When a gain peak (mostly the Ge-H stretch of GeH bonded to Ge and two Si) in the infrared difference spectrum (after less before, reacting groups only, field normal to the surface, 20 cm-1 line width) of the step H* + H* → H2(g) (with one atom from each of two neighbouring top atoms that aren't dimerised (GeH-H and GeH-H); each site atom also has an outer H) on (2×1) phase of H-covered Si(001) (2.4 nm² cell) is calculated with r2SCAN+rVV10 (remark: the product may have lower forms), the ω_harm is 2076 cm⁻¹.

When the band of the O-H stretch of weakly hydrogen-bonded OH bonded to Si (4 modes per cell) at the reacting site before the step O-H* + MoOCl4 → O-MoOCl3* + HCl on α-cristobalite SiO2(101) with 4.9 single silanols per nm² (1.6 nm² cell) is calculated with r2SCAN+rVV10, the bond length averaged over the stretching bonds is 0.968 Å, the longitudinal Cartesian force constant between the bonded atoms is 47.1 eV/Å² and the H-bond contact distance between H and O is 2.30 Å.

When the Pt(001)/P4mm-PbTiO3(001)/Pt(001) junction in short circuit (17 cation planes thick, ending in TiO2, fcc Pt strained to fit the film, abrupt single-domain model, with Nb in place of all the outermost cations at its top interface, polarized toward the top interface) is calculated with r2SCAN+rVV10 (remark: not checked against measurements), the zero-field polarization Pz of the local structure in the middle of the film is 90.3 μC/cm2, the electric displacement field at the center of the film is 90.1 μC/cm2, the mid-film ε⊥ (vs. bulk clamped to the film's in-plane lattice) is -0.2 % and the mean cation–anion relative polar displacement along the plane normal in the bulk is 0.41 Å.

When Pd2Be (I4/mmm) is calculated with r2SCAN+SOC (remark: not checked against measurements), the ballistic-limit conductance per cross-sectional area, current crossing the (001) plane is 0.751 ×10¹⁵ S/m², the ballistic-limit conductance per cross-sectional area, current crossing the (100) plane is 0.849 ×10¹⁵ S/m², the ballistic-limit conductance per cross-sectional area, current crossing the (110) plane is 0.842 ×10¹⁵ S/m², the ballistic-limit conductance per cross-sectional area, current crossing the (101) plane is 0.826 ×10¹⁵ S/m², the ballistic-limit conductance per cross-sectional area, current crossing the (111) plane is 0.845 ×10¹⁵ S/m² and the ⟨G/A⟩ in the ballistic limit, averaged over all plane normals is 0.820 ×10¹⁵ S/m².

We ran ωB97M-V/SMD//B3LYP-D4 on the aqueous cleavage of the Ta-N bond of TaO(OH)2-NHTaO(OH)2 (a cluster model of the oxidised surface of a nitride of Ta) by acid hydrolysis with H3O⁺ (3 further explicit waters, etchant at 1 mol/L, hydrolysis) (remark: this method missed its lab check; includes the metal's uptake of water; the metal may hold too few waters; forms with a further bridge, which can be much lower, were left out) and found that its G_rel of the reactant complex (RC) at 25 °C, with the infinitely separated reactants set to zero is -102.2 kJ/mol, its ΔG‡ (Ta–N cleavage, 25 °C, vs. separated reactants) is -60.2 kJ/mol and its relative Gibbs energy of the post-reaction complex (25 °C, separated reactants as zero) is -116.1 kJ/mol.

We ran CCSD(T)//ωB97X-D3(BJ) on the gas-phase dissociative electron attachment e⁻ + GeH2(SiH3) → GeH2⁻ + SiH3 (remark: not checked against measurements) and found that its thermochemical threshold at 0 K is 1.00 eV.

When a free-standing (111) film of 5 cation layers cut from polar orthorhombic (Pca21) Hf0.5Zr0.5O2 (polar axis c, Hf and Zr in alternate planes, with 1 × (O replaced by 2 F) on each face per 45 Å² cell) is calculated with r2SCAN+rVV10 (remark: the same calculation in HSE06 missed its lab check; the k-mesh can miss a band edge), the bulk-referenced ionization potential of the positively polarized surface is 7.43 eV and the bulk-referenced ionization potential of the negatively polarized surface is 8.92 eV.

We ran r2SCAN meta-GGA on an O atom (neighbours Ga at 1.83 Å (which has 4 O), Ga at 1.92 Å (6 O), Ga at 1.97 Å (5 O); 2.5 Å from the defect) at interstitial H (charge -1; as H on metal; nearest metals Ga at 1.6 Å, Ga at 2.0 Å, Ga at 2.7 Å, Ga at 2.8 Å and Ga at 3.2 Å) in amorphous Ga2O3 (remark: such values missed their lab check; a learned potential made the glass; usually not the lowest form at this charge; the sign means little, as η is near 1) and found that its oxygen-17 quadrupolar coupling C_Q is -2.36 MHz and its asymmetry parameter of the nuclear quadrupole interaction is 0.99.

We ran RPBE ΔSCF on r2SCAN+rVV10 geometries on an O atom (bonded to C and Hf) of intact adsorbed Hf(OMe)4 on clean Mo(110) (coverage 0.89 per nm²) (remark: not checked against measurements; the hole is probably overscreened in this small cell) and found that its core-level O 1s binding-energy shift (relative to O bonded to C and Hf in gaseous Hf(OMe)4, after adding the adsorbate-free surface's work function) is -0.80 eV.

We ran RPBE//rev-vdW-DF2 on the SiHBr/TiSi(210) adsorption system (Si-terminated surface, crystal axes chosen so that b < c < a) (remark: the same calculation in rev-vdW-DF2 missed its lab check) and found that its formation energy relative to SiH4(g), HBr(g) and H2(g) is -0.91 eV.

We ran harmonic transition-state theory on r2SCAN+rVV10//rev-vdW-DF2 on the reaction Ti(CH3)(NH)Cl3* → Ti(NH)Cl3* + CH3* on N/Ti-terminated TiN(100) (remark: the same calculation in rev-vdW-DF2 missed its lab check on barriers) and found that its 200 °C forward rate constant, log10(k/s⁻¹) is 0.7, its 300 °C forward rate constant, log10(k/s⁻¹) is 2.7, its 400 °C forward rate constant, log10(k/s⁻¹) is 4.1 and its lg(k_rev/s⁻¹) at 300 °C, site-normalised, unit coverages is -1.9.

We ran LAK on a Mo vacancy in a stack of amorphous Al2O3 between Mo(110) electrodes with 6.2 more O per nm² (4.4 Å inside the electrode from interface 1, at a site bonded to 14 Mo, 8.9×10¹³ per cm²) (remark: one site in one model; not checked against measurements) and found that its formation energy at the electrode's Fermi level (against bcc Mo) is 3.01 eV.

We ran ωB97X-D3(BJ) on the gas-phase reaction Si(CH3)3(NHSi(CH3)3) + Si(OH)2(OSiH3)2 → Si(CH3)3(OSi(OH)(OSiH3)2) + Si(CH3)3(NH2) (second reactant: a molecular model of a geminal silanol; surface modeled: silica) and found that its r(Si–O) for the bond formed in the first product is 1.67 Å, its Mayer bond order of the new Si-O bond in the first product is 1.02, its partial charge on the reaction-site silicon of the first product (Hirshfeld) is 0.46 e, its r(H–N) for the bond formed in the second product is 1.01 Å and its Mayer's bond order for the new hydrogen-nitrogen bond in the second-listed product is 0.95.

When interstitial H in zinc-blende InP (F-43m) (charge +1, C3v symmetry, local vibrational mode: the highest of 4 found about its light atoms, mainly a stretch of P-H) is calculated with PBEsol at r2SCAN's lattice (remark: further local modes may be missing), the harmonic vibrational frequency (64-site supercell, single k-point) is 2266 cm⁻¹.

We ran LAK with a full core hole on r2SCAN geometries on the O atom (of those within 4 Å) whose 1s level changes most at an O vacancy (charge 0) in a-InGaZnO4 (low density, 5.24 g/cc) (remark: such values missed their lab check; a learned potential made the glass; some sites include a lasting rearrangement of the glass) and found that its photon energy at which the O K-edge absorption cross-section rises to 0.25 Mb (mean of 17 sites, 1 eV broadening, calibrated on the experimental ZnO peak) is 531.66 eV, its O K-edge onset (σ = 0.25 Mb, 1 eV broadening, calibrated to expt. ZnO peak, min. of 17 sites) is 530.40 eV, its max E_onset of the O K edge (17 sites, σ_abs = 0.25 Mb, broadening 1 eV, aligned to exp. ZnO peak) is 532.26 eV, its 1σ width of the distribution of O K-edge absorption onset energies over 17 sites is 0.55 eV, its mean O K-edge onset energy of the 4 sites coordinated by 1 In and 2 Ga (at a cross section of 0.25 Mb, 1 eV broadening, aligned to the experimental ZnO peak) is 531.78 eV and its mean O K-edge absorption onset over the 3 sites bonded to 1 In, 1 Ga and 1 Zn (cross-section threshold 0.25 Mb, 1 eV broadening, calibrated to the measured ZnO peak) is 531.54 eV.

We ran r2SCAN+rVV10 on the reaction OH* + CF3C2H4SH → C3H4F3S* + H2O on amorphous HfO2 surface bearing 6.7 OH groups per nm² (1.19 nm² cell) (remark: this method missed its lab check on barriers; one patch of a glass that a learned potential made) and found that its ΔE‡ (from the adsorbed state) is 0.14 eV and its transition-state energy referenced to the reactants at infinite separation is -1.04 eV.

We ran HSE06 hybrid DFT on Si substitutional at the W site of freestanding single-layer 2H-WS2 (remark: not checked against measurements) and found that its formation energy when neutral (from diamond-structure Si and bcc W) is 4.43 eV.

We ran r2SCAN+rVV10 on free-standing monolayer h-BN with a four-atom hole (one N and its three neighbours) whose 6 rim atoms are O-substituted, plus one adsorbed Re atom (at the transition state for passing through) and found that its d⊥ from the sheet mid-plane is 0.03 Å, its net Bader charge of Re is 0.19 e, its Hirshfeld magnetic moment of Re is 4.46 μB, its total magnetic moment is 5 μB, its shortest Re–O interatomic distance is 2.62 Å and its shortest Re–B interatomic distance is 2.98 Å.

When Si(CH3)2(OC(CH3)(CHC(CH3)(O)))* → acac* + Si(CH3)2* on Ru(0001) (acac: acetylacetonate) is calculated with rev-vdW-DF2 (remark: this method missed its lab check), the Ea from the adsorbed reactant is 0.43 eV.

When the gas-phase ion-pair formation e⁻ + AlMe2(hfac) → AlMe(hfac)⁺ + CH3⁻ + e⁻ (hfac: hexafluoroacetylacetonato) is calculated with B2GP-PLYP-D3(BJ)//ωB97X-D3(BJ) (remark: not checked against measurements), the thermochemical threshold at 0 K is 9.53 eV.

When the removal of one surface atom as NiO(g) on O-covered NiAl(110) at a coverage of 8.7 O atoms/nm², starting from the clean surface (0.92 nm² cell) is calculated with RPBE//r2SCAN+rVV10 (remark: not checked against measurements; a rebuilt layer, which a real surface needn't reach; an upper bound; r2SCAN+rVV10's magnetism here may be an artefact), the E_rem, lowest value among the sites found, any ligands sourced from the surface is 6.00 eV.

When Yb-substituted m-phase Hf0.5Zr0.5O2 (P21/c) with an Yb cation fraction of 18.8% and a compensating O-vacancy fraction of 4.69% (stress-free, one quasi-random Hf13Zr13Yb6O61 cell) is calculated with HSE06 on r2SCAN+rVV10 geometries (remark: not checked against measurements; the polar phase is strongly distorted; the monoclinic phase is strongly distorted; 4f levels left out), the highest occupied level relative to that of the polar Pca2_1 phase, aligned at the anions is -0.01 eV and the conduction band minimum relative to that of the polar Pca21 phase (aligned at the anions) is 0.33 eV.

When near-interface trivalent silicon (two Si back bonds, one O back bond), HfO2/SiO2 bilayer on Si(001) (0.5 Å into the Si from interface 4, the lower (001) face of Si against SiO2, Fermi level at the VBM of Si, against H2 molecules) is calculated with r2SCAN meta-GGA (remark: one site in one model; not checked against measurements), the ΔEf (q = +1) from the H-terminated site is 1.35 eV, the ΔEf (q = 0) from the H-terminated site is 1.32 eV and the ΔEf (q = -1) from the H-terminated site is 2.16 eV.

We ran PBEsol on HSE06 geometries on the point defect Fe_{i} in beta-Si3N4 (charge +2, spin 2, about Ci symmetry, nucleus: Fe with 6 N at 2.38 Å, part of the defect and with the most spin) and found that its integrated spin magnetization in the atom's Voronoi volume is 3.532 electrons.

When an O atom (bonded to 1 Ga and 3 Zn at 1.87 to 2.05 Å) in amorphous Ga-Zn oxide (Ga:Zn = 1:2) (defect-free, quenched sample 1) is calculated with HSE06 on r2SCAN geometries (remark: such values missed their lab check; a learned potential made the glass), the oxygen-17 quadrupolar coupling C_Q is -3.18 MHz.

We ran ωB97M-V//ωB97X-D3(BJ) on O-atom loss on electron ionization of gaseous IrOF4 (products: IrF4⁺ + O + 2 e⁻) (remark: not checked against measurements; a ground state's spin is unsure) and found that its thermochemical threshold at 0 K is 14.70 eV.

When a pair of neutral As and I atoms in vacuum (lowest electronic state found, classical scattering by the repulsive part of the potential, by centre-of-mass energy) is calculated with scalar-relativistic PBE0 (remark: not checked against measurements), the diffusion cross-section Q⁽¹⁾ at E = 100 eV is 5.04 Å², the diffusion cross-section Q⁽¹⁾ at E = 300 eV is 3.12 Å², the diffusion cross-section Q⁽¹⁾ at E = 1000 eV is 1.73 Å² and the diffusion cross-section Q⁽¹⁾ at E = 3000 eV is 0.903 Å².

We ran PBEsol ΔSCF on r2SCAN+rVV10 geometries on a C atom (bonded to 2 H and 2 C) of intact adsorbed EtCOOH on amorphous Al2O3 with 7.2 OH per nm² (coverage 0.90 per nm²) (remark: not checked against measurements; one small patch, and a learned potential made the glass; the surface is metastable, as it has a lower form) and found that its core-level C 1s binding-energy shift (relative to C bonded to 2 H and 2 C in gaseous EtCOOH) is -0.35 eV.

We ran transition-state theory on optB88-vdW//r2SCAN+rVV10 on the reaction [C6H5S]* + Ru(EtCp)2 → EtCp* + [C6H5S]Ru(EtCp) (Ru(EtCp)2 = bis(ethylcyclopentadienyl)ruthenium) at a full inhibitor layer of benzenethiol (bound by PhSH → C6H5S* + ½ H2; 5.4 per nm²), less one molecule per cell, on clean Cu(111) (1.48 nm² cell, gas at 10 Pa) (remark: not checked against measurements; a higher saddle may lie on the way; an inhibitor lifts off the surface, over an unknown barrier; from a constrained structure, not a true saddle; the separated products may be too high; with estimated vibrations) and found that its log10(net TOF / s⁻¹) at 150 °C, without competing reactions is -29.0, its log10(net TOF / s⁻¹) at 250 °C, without competing reactions is -23.6 and its log10(net TOF / s⁻¹) at 350 °C, without competing reactions is -19.9.

We ran LAK on r2SCAN geometries on a Zn atom (bonded to 4 O; 3.78 Å from the defect) at an O vacancy holding one H (charge +1; as H on metal; the missing O was bonded to 1 In, 1 Ga and 2 Zn; nearest metals Zn at 2.0 Å, Zn at 2.0 Å, In at 2.2 Å, Ga at 2.5 Å and Zn at 3.4 Å) in amorphous phase of In-Ga-Zn-O with 1:1:2 cation stoichiometry (remark: such values missed their lab check; a learned potential made the glass) and found that its ⁶⁷Zn quadrupolar coupling constant C_Q is -20.0 MHz.

When Ru2B3 (P6_3/mmc) is calculated with TASK (remark: not checked against measurements), the Fermi surface area (both spin channels included) is 20.9 Å⁻², the ⟨vF⟩ is 7.65 ×10⁵ m/s and the density of states at the Fermi level is 0.179 states/(eV atom).

When the reaction NO* → N* + O* on Si-terminated ZrSi2(021) (axes c < a < b) is calculated with optB88-vdW//rev-vdW-DF2 (remark: the same calculation in rev-vdW-DF2 missed its lab check; the surface itself rearranges; no saddle was found on the path), the energy of the highest point on the proposed path relative to the adsorbed reactant is 0.21 eV.